Simulation summary

cadmium silicon diphosphide chalcopyrite, Si-site Cu (CuSi), 1 in 10 by DFT (LDA) (remark: doubtful: it includes the strain energy of another functional's geometry) -> energy of substitution 2.32 eV
H2 I1 La1 in R-3m by r²SCAN+D3(BJ) -> cell volume per atom 20.8 A^3/atom